Simulation summary

crystal & theory & remark & reaction enthalpy at 298 K [eV] \\
\hline
the reaction Mo((CH3)3CN)2(N(CH3)2)2(g) + CH3CH(CH3)OH(g) → Mo(s) + 2 CH3C(CH3)NH(g) + CH3C(CH3)O(g) + 2 CH3NCH2(g) + 2 CH4(g) & ωB97M(2) with measured sublimation enthalpies & the same calculation in ωB97M-V missed its lab check & 1.86 \\